Calculated properties

* tetragonal Au1 Ni1 Pd1 Ti1 in I-4m2, no. 119: optB86b-vdW (remark: doubtful: it includes the strain energy of another functional's geometry) heat of formation -0.48 eV per atom
* rhombohedral Co2 Cu3 Ni2 in R-3m, no. 166: r2SCAN density of states within about 0.2 eV of the Fermi energy 0.736 states/eV per atom, spin polarisation near the Fermi level -62.95 %, maximum local spin moment 1.966 Bohr magnetons
* Mg3Y2Au2 in Cmmm: rev-vdW-DF2 heat of formation -0.52 eV per atom
* tetragonal In8 Sn1 (001) surface in I4/mmm, no. 139, 7.5 Å thick film: r2SCAN WF 4.03 eV
* monoclinic Ge1 Nb1 Ti2 in P21/m, no. 11: PET-MAD-S 1.6 (machine-learned potential) K_0 135 GPa
* orthorhombic Au1 Cu3 In1 (001) surface in Imma, no. 74, 19.1 Å thick film: r²SCAN+SOC WF 4.32 eV
* monoclinic Mg2 Mn1 O3 in C2/m, no. 12, indium-on-magnesium substitution, substituted fraction x = 1/8: PBEsol+DMFT maximum dynamically screened moment of a d shell in the paramagnetic state 4.860 Bohr magnetons, largest instantaneous d-electron local moment 4.874 Bohr magnetons
* orthorhombic Ir4 Sb3 Sn1 Sr2 in C222, no. 21, germanium-on-antimony substitution (5-fold site), substituted fraction x = 1/9: PBEsol substitutional energy -0.18 eV
* cubic RuO2 (ruthenia) in Pa-3, no. 205, vanadium-on-ruthenium substitution, substituted fraction x = 1/8: PBEsol density of states within about 0.4 eV of the Fermi energy 0.629 states/eV per atom
* monoclinic Mo1 O6 Sr3 in P21/c, no. 14: HSE06 unit-cell parameter a 5.798 Å, lattice parameter b 6.051 Å, cell parameter along the c axis 10.14 Å
* L21 TiPd2Al, scandium-on-titanium substitution, substituted fraction x = 1/8: PBEsol substitutional energy -0.84 eV
* cubic Ca1 La3 Se4 in Pm-3m, no. 221, neutral selenium-on-calcium antisite defect, 32-atom cell, chemical potentials of the pure elements: BEEF-vdW (remark: doubtful: it includes the strain energy of another functional's geometry) formation enthalpy 0.96 eV
* hexagonal Ca3 Sn1 in P63/mmc, no. 194: r2SCAN density of states within about 0.2 eV of the Fermi energy 0.306 states/eV per atom
* BaMgAg2In in I-4m2, (100) surface, 6.8 Å film: r2SCAN WF 3.19 eV
* monoclinic Ag1 La1 Se3 Sr1 in P21/m, no. 11: PBEsol volume 25.8 Å³ per atom
* cubic Pt1 Zn3 in Pm-3m, no. 221, manganese-on-platinum substitution, substituted fraction x = 1/8: SevenNet-0 (machine-learned potential) substitutional energy 1.38 eV
* tetragonal As2 Mn1 Pd1 Sr1 in I-4m2, no. 119: PBEsol volume 19.5 Å³ per atom
* tetragonal Rh3 Si1 (101) surface in I4/mcm, no. 140, 6.5 Å thick film: r²SCAN+SOC WF 4.91 eV
* orthorhombic As2 Ga3 P1 (010) surface in Cmc21, no. 36, 10.2 Å thick film: PBEsol+D3(BJ) ionization potential (IP) 4.93 eV
* orthorhombic Ba1 Ni2 Si1 (100) surface in Pmmn, no. 59, 10.0 Å thick film: r2SCAN surface energy σ 1.12 J m-2
* monoclinic Bi1 Ga1 O3 in P21/c, no. 14: HSE06 calculated electronic band gap 4.15 eV
* tetragonal Co1 Pt4 V5 in P4/mmm, no. 123: r2SCAN unit-cell parameter a 2.664 Å, cell parameter along the c axis 19.04 Å, mass density 13.44 g cm⁻³, mean nearest-neighbor separation 2.622 Å, minimum atomic pair distance r_min 2.523 Å
* L10 NbIr, tantalum-on-iridium substitution, substituted fraction x = 1/16: PBEsol (remark: doubtful) substitutional energy 1.44 eV
* orthorhombic Al4 Ca2 Cu1 Pd1 (010) surface in Amm2, no. 38, 8.3 Å thick film: MACE-MPA-0 (machine-learned potential) surface energy σ 1.05 J m-2
* orthorhombic Ge1 La5 Sn2 (010) surface in Pbam, no. 55, 6.3 Å thick film: PBEsol WF 2.62 eV
* tetragonal Fe4 Ge6 Hf1 (100) surface in I-42m, no. 121, 9.1 Å thick film: r2SCAN (remark: doubtful) mean nearest-neighbor separation 2.359 Å, distance between the top and bottom atomic planes of the slab 8.292 Å, minimum atomic pair distance r_min 2.265 Å
* Ga7P4AsSb2 in Cm, neutral Ga vacancy (site 2 of 7), 28-atom cell: r2SCAN mean outward relaxation of the nearest neighbours around the defect -0.071 Å, displacement d_max of the most displaced host atom 0.117 Å
* Pt4GaSn in P4/mmm: MACE-MPA-0 (machine-learned potential) elastic stiffness constant C44 40.81 GPa, ν_VRH 0.390
* trigonal Cl6 Cs2 Li1 Rh1 in P-3m1, no. 164, neutral lithium-on-chlorine antisite defect, supercell of 30 atoms: DD-r²SCANH+SOC calculated largest energy gap near the Fermi level 3.490 eV, calculated energy of the lowest unoccupied state relative to the highest occupied state 3.490 eV
* triclinic Ga1 In1 Se3 Te1 Zn1 in P1, no. 1, neutral selenium self-interstitial, supercell of 35 atoms: HSE06 calculated largest energy gap near the Fermi level 1.883 eV, calculated energy of the lowest unoccupied state relative to the highest occupied state 1.883 eV
* trigonal Al1 As3 In5 Sb3 in P3m1, no. 156, neutral antimony-on-arsenic antisite defect (site 2 of 3), supercell of 36 atoms: r2SCAN calculated energy of the lowest unoccupied state relative to the highest occupied state 0.000 eV
* rhombohedral ordered Mg0.4Cd0.6S0.6Te0.4 (11-20) surface in R3m, no. 160, 4.3 Å thick film: sX-LDA calculated electronic band gap 2.96 eV